Simulation summary

CrHfTiO7 [P-3]
functional: r2SCAN+rVV10
V/N: 12.7 Å3/atom

CuTi2MoO6 [P-1]
functional: r2SCAN+U
calculated minimum direct band gap: 1.27 eV

IrZn₄C₃ [#2]
functional: r2SCAN meta-GGA
V/N: 12.5 Å3/atom

CdIn₂GeAs₄ [#121]
functional: r2SCAN meta-GGA
net spin moment: 0.00 Bohr magnetons per atom

MgAlAsTe [#156]
functional: AFQMC on cohesion (with the RPA's size correction)
cohesive energy from auxiliary-field quantum Monte Carlo: 3.30 eV atom⁻¹
correlation share of E_coh: 44 %

ZnMn₃Te₄ [#129]
functional: r2SCAN+rVV10
D_calc: 5.41 g cm⁻³
energy above the convex hull of competing phases: 36 meV per atom
energy of cohesion: 3.28 eV atom⁻¹

Cs₄Pt(N₃)₂ [#122]
functional: HSE06 hybrid DFT
calculated minimum direct band gap: 2.81 eV
calculated band gap with SOC: 2.49 eV

W₂Fe₆C(110) [#47]
functional: r2SCAN meta-GGA
work function: 4.90 eV

Co₈Al [#139]
functional: r2SCAN meta-GGA
shear elastic modulus: 92 GPa
elastic modulus: 239 GPa

Sc₂Te₂S [#166]
functional: r2SCAN+rVV10
V/N: 26.0 Å3/atom

CuMgMo₂N₂ [#194]
functional: r2SCAN meta-GGA
remark: the magnetic order is undecided
maximum local magnetic moment: 0.15 Bohr magnetons
magnetisation μ0M: 0.00 T
modulus of the electron spin polarization P(EF): 0.00 %
energy by which FM order is favored over the best competing order: -0.5 meV per magnetic atom

SrC₂ [#166]
functional: r2SCAN meta-GGA
D_calc: 3.72 g cm⁻³
energy above the convex hull of competing phases: 151 meV per atom
energy of cohesion: 5.67 eV atom⁻¹
experimental value: SrC2 (I4/mmm): density = 3.19 g/cm³ (pycnometry)

B₃₄O₉S₂₈ [#143]
functional: r2SCAN+rVV10
bulk modulus B0: 56 GPa

Sr₂La₂Fe₈Ge₃Si₅ [#99]
functional: r2SCAN meta-GGA
shear elastic modulus: 58 GPa
elastic modulus: 142 GPa

Co2RhSb3 [Immm]
functional: r2SCAN+rVV10
D_calc: 9.29 g cm⁻³
energy above the convex hull of competing phases: 269 meV per atom
energy of cohesion: 4.05 eV atom⁻¹
DOS at the Fermi level: 0.49 per eV per atom

Fe₆GaAl₅ [#65]
functional: PBEsol+DMFT at 600 K with a fixed double counting
minimum of the magnetic-ion character at the VBM and at the CBM (DMFT, 0 if gapless or if the gap is set by a wide band): 0.00 %
mean long-time local moment on iron in dynamical mean-field theory: 1.59 Bohr magnetons